DFT results

MgGeP2 (space group I-42d), Sb dopant on a Mg site (SbMg), site fraction 1/8 | SCAN | computed electronic gap between occupied and empty levels: 0.000 eV
Te2GeO6 (space group P2_1/c), P dopant on an O site (PO) (site 2 of 3), site fraction 1/24 | HSE06 | computed electronic gap between occupied and empty levels: 2.071 eV | total magnetic moment per cell: 1 μB | largest atomic spin magnetic moment: 0.409 μB
NaCdSb (space group Pnma) | rVV10 | computed electronic gap between occupied and empty levels: 0.024 eV
BiAgSeTe (space group R3m), neutral Te on the Ag site (TeAg), 28-site supercell | LDA | computed electronic gap between occupied and empty levels: 0.000 eV
SnGe6Si (space group P3m1) | rev-vdW-DF2 | computed electronic gap between occupied and empty levels: 0.000 eV
Pb3SnTe4 (space group P4/mmm), Sb dopant on a Pb site (SbPb) (site 2 of 2), site fraction 1/12 | PBEsol | computed electronic gap between occupied and empty levels: 0.000 eV
WMoSeTe3 (space group P3m1), P dopant on a Se site (PSe), site fraction 1/4 | HSE06 (remark: doubtful: the step to a band edge, which was taken from another method's bands, may not hold here) | computed electronic gap between occupied and empty levels: 0.000 eV
SiGe (space group Pmma), neutral Si vacancy, under +3% of biaxial strain in the (010) plane ({110} on the underlying cubic axes), 32-atom cell | HSE06 (remark: doubtful: the moment doesn't fit the electron count, so bands are partly filled on this k-mesh) | computed electronic gap between occupied and empty levels: 0.000 eV | total magnetic moment per cell: 0.750 μB | largest atomic spin magnetic moment: 0.138 μB
CdZn2O3 (space group P21), Ni substituting for Zn (site 2 of 2), 1 in 8 | PBEsol (remark: doubtful: it relaxed to a cell whose proportions differ from the given one's by over 8%) | computed electronic gap between occupied and empty levels: 0.000 eV
Li2MnN2 (space group P-3m1), C substituting for N, 12.5% C | WC | computed electronic gap between occupied and empty levels: 0.000 eV
IrS2 (space group Pnma), P dopant on a S site (PS) (site 4 of 4), site fraction 1/32 | revPBE | computed electronic gap between occupied and empty levels: 0.000 eV
In2GaP3 (space group P3m1), Si dopant on a P site (SiP) (site 5 of 6), 16.7% Si substitution | r2SCAN | computed electronic gap between occupied and empty levels: 0.000 eV
InGa2Sb3 (space group P3m1), neutral missing Sb atom (VSb) (next to 1 Ga and 3 In), 24-site supercell | HSE06 | computed electronic gap between occupied and empty levels: 0.000 eV
NbP (space group I41md), under +1% of biaxial strain in the (001) plane | r2SCAN | computed electronic gap between occupied and empty levels: 0.080 eV
K2Be2AsP (space group P-6m2), neutral Be on the As site (BeAs), 24-site supercell | HSE06 (remark: doubtful: the moment doesn't fit the electron count, so bands are partly filled on this k-mesh) | computed electronic gap between occupied and empty levels: 0.000 eV | total magnetic moment per cell: 1.5 μB | largest atomic spin magnetic moment: 0.213 μB
Ge7Sn (space group P3m1), In substituting for Ge (site 5 of 7), 3.57% In | LDA | computed electronic gap between occupied and empty levels: 0.000 eV